First-principles data

According to r2SCAN+D3(BJ), cubic C$_{4}$H$_{12}$Br$_{4}$FeP [F-43m, no. 216] (at 1 gigapascals) has a hole eff. mass (directional harmonic avg.) of 0.991 mₑ and a maximum site-projected spin moment of 3.844 Bohr magnetons.